First-principles data

Y2NiRh3 in R-3m, rhombohedral
functional: r2SCAN
Y-4d N(E_F) per eV per Y atom: 0.45
Ni-3d N(E_F) per eV per Ni atom: 0.81
Rh-4d N(E_F) per eV per Rh atom: 0.58

La3RhSn in Amm2
functional: r2SCAN
total magnetic moment per atom: 0.05 Bohr magnetons per atom